Calculated properties

According to DFT-PBEsol, the band of the bend of SiH bonded to three Si (2 modes per cell) at the reacting site before the step H* + H* → H2(g) (at neighbouring atoms of two dimers in one row (Si-H and Sn-H)) on H-covered Si(001)-2×1 (2.4 nm² cell) (remark: not checked against measurements; rough, from few k-points) has an in-plane infrared intensity I_x + I_y per cell of 810 km/mol.
At the DFT-PBEsol level, the band of the antisymmetric N-C stretch of CH3 bonded to N (mixed with the rock of CH3 bonded to N; one mode per cell) at the reacting site after the step SiMe3(NMe2) → SiMe3* + NMe2* on siloxane-terminated α-quartz SiO2(0001) (in-plane cell area of 1.4 nm²) (remark: not checked against measurements; the product may have lower forms) shows an infrared intensity I_⊥ (per cell, field perpendicular to the surface plane) of 0.1 km/mol.
According to DFT-PBEsol, the band of the bend of NH bonded to two Si (mixed with the antisymmetric Si-N stretch of NH bonded to two Si; 2 modes per cell) at the reacting site after the step O-H* + HfCl4 → O-HfCl3* + HCl on (0001)-oriented β-Si3N4 with 6.0 OH and 6.0 NH surface species per nm² (in-plane cell area of 1.5 nm²) (remark: not checked against measurements; the product may have lower forms; rough, from few k-points) has an in-plane infrared intensity I_x + I_y per cell of 680 km/mol.
At the DFT-PBEsol level, the band of the C-H stretch of CH3 bonded to N (the 2nd highest in wavenumber of 6 such; 2 modes per cell) at the reacting site after the step Hf(NMe2)4 → Hf(NMe2)3* + NMe2* on bare AlN(10-10) surface (in-plane cell area of 0.9 nm²) (remark: not checked against measurements; the product may have lower forms) shows an infrared intensity I_⊥ (per cell, field perpendicular to the surface plane) of 0.5 km/mol.
According to DFT-PBEsol, the band of the bend of OH bonded to two Al (mixed with the bend of OH bonded to two Al and Zn; the 4th highest in wavenumber of 4 such; one mode per cell) at the reacting site after the step O-SiMe3* + ZnEt2 → O-ZnEt* + SiMe3Et (earlier: SiMe3(NMe2) binds at O-H and loses NMe2 as HNMe2) on hydroxylated (0001) surface of α-Al2O3 at a bridging OH coverage of 15.3 nm⁻² (in-plane cell area of 1.4 nm²) (remark: not checked against measurements; another conformer than in r2SCAN+rVV10; the product may have lower forms; less sure, as it couples to atoms that were held) has an infrared intensity I_⊥ (per cell, field perpendicular to the surface plane) of 1.3 km/mol.
At the rev-vdW-DF2 level, the band of the O-H stretch of OH bonded to three Hf (one mode per cell) at the reacting site before the step O-H* + O-HfCl3* → (O)2HfCl2* + HCl (earlier: HfCl4 binds at O-H and loses Cl as HCl; one surface proton had also moved) on hydroxylated monoclinic HfO2(001), with 7.6 bridging OH per nm² (1.1 nm² cell) (remark: not checked against measurements) shows an infrared intensity I_⊥ (per cell, field perpendicular to the surface plane) of 0.6 km/mol.
At the r2SCAN+rVV10 level, the band of the antisymmetric C-H stretch of CH3 bonded to C (mixed with the antisymmetric C-H stretch of CH2 bonded to C and Zn; 3 modes per cell) at the reacting site before the step O-H* + O-ZnEt* → (O)2Zn* + C2H6 (earlier: ZnEt2 binds at O-H and loses Et as C2H6) on a-InGaZnO4 terminated by OH at an areal density of 6.9 nm⁻² (in-plane cell area of 1.2 nm²) (remark: not checked against measurements; one small patch, and a learned potential made the glass) shows an infrared intensity I_⊥ (per cell, field perpendicular to the surface plane) of 35 km/mol.
According to rev-vdW-DF2, the band of the Al-C stretch of CH3 bonded to Al (mixed with the rock of CH3 bonded to Al; one mode per cell) at the reacting site after the step AlMe3 → AlMe2* + Me* on O/Ru(0001) at θ = 1/4 ML, hcp hollow sites, (2×2) (in-plane cell area of 1.0 nm²) (remark: not checked against measurements; the product may have lower forms) has an infrared intensity I_⊥ (per cell, field perpendicular to the surface plane) of 26 km/mol.
According to DFT-PBEsol, the band of the C-H stretch of CH bonded to two C and Ir (the higher in wavenumber of 2 such; 4 modes per cell) at the reacting site after the step RuCp2 → Ru(C5H5)* + C5H5* on bare Ir(111) (1.0 nm² cell) (remark: not checked against measurements; the product may have lower forms) has an infrared intensity I_⊥ (per cell, field perpendicular to the surface plane) of 1.4 km/mol.